DFT results

Compound; Space group; Case; Theory; Remark; Result
CsPdBr3; C2/m; +4.5% biaxial strain in the (100) plane, other dimensions held; GGA-PBEsol; doubtful; "mean high-frequency relative permittivity 3.556; orientationally averaged refractive index in the long-wavelength limit 1.886"
Pd₃CuW₂; Pmm2; on the lattice of W2PtPd3; r2SCAN+SOC; -; DOS within ~0.2 eV of EF 0.558 states/eV per atom
NiSr₂BaS₃O; C2/c; -; GAM; -; theoretical Eg 0.00 eV
Ba3HfTi2O9; P-3m1; -; LDA+U; -; static εr 71.2
MgZn3O4; P-4m2; -; r²SCAN; -; "average lattice thermal conductivity at room temperature 31.65 W/m·K; lattice contribution to the thermal conductivity normal to the c axis at room temperature 34.74 W/m·K; κL,c(300 K) 25.48 W/m·K; average κL at room temperature (isotopically pure) 34.28 W/m·K"
Sn2HfO4; P42/mbc; -; GGA-PBEsol; -; formation energy from the elements -2.22 eV per atom
ZnMg₃Te₄; P4̄3m; -; PBEsol+D3; -; theoretical Eg 1.69 eV
Bi₂SrS₄; R3̄m; -; r2SCAN+rVV10; without LO-TO splitting; maximum zone-center phonon frequency (no LO-TO splitting) 270 cm⁻¹
In₃AgAs₂Se₂; P4̄m2; -; LDA; -; "elastic stiffness constant C44 26.37 GPa; Poisson's ratio (Voigt–Reuss–Hill average) 0.348; longitudinal acoustic velocity (polycrystalline average) 3.871 km/s; transverse elastic wave velocity in the polycrystal 1.869 km/s; elastic Debye temperature θD 209.0 K"
SrAl2Zn2Ga2; R-3m; -; HSE; -; theoretical Eg 0.00 eV
RhAgGeS₄; Imma; on the lattice of AgRhSnS4; HSE; -; theoretical Eg 1.40 eV
NaK₂RbBr₄; P2/m; +3% biaxial strain in the (001) plane; GGA-PBEsol; -; mean atomic volume 35.2 Å^3/atom
Au₂Rb₅CsBr₄; C2/m; -; r²SCAN; doubtful; direction-averaged hole mass mh (harmonic mean) 1.544 m_0
Cd₃PClI₂; Pm; -; HSE; -; formation energy from the elements -0.68 eV per atom
AgCaSeI; R3̄m; -; r2SCAN+D3(BJ); -; mean atomic volume 28.9 Å^3/atom
GaRu₂W; Fm3̄m; -; revTPSS; -; formation energy from the elements -0.16 eV per atom